crystal  case  theory  remark  shortest adsorbate-surface Mo-Mo bond length [Å]  shortest adsorbate-to-substrate Cl–Mo bond distance [Å]  shortest adsorbate-to-substrate O–Mo bond distance [Å]  longest molybdenum-chlorine bond length in the adsorbate [Å]  Mo–O bond length in the adsorbate [Å]
MoOCl4 adsorbed on the Mo(110) surface precovered with 10.7 × 10^14 NH/cm²  cell cross-section 1.12 nm^2  rev-vdW-DF2  the layer rearranges into a higher form than its reference, and a lower one may exist  2.95  2.54  2.06  2.53  2.09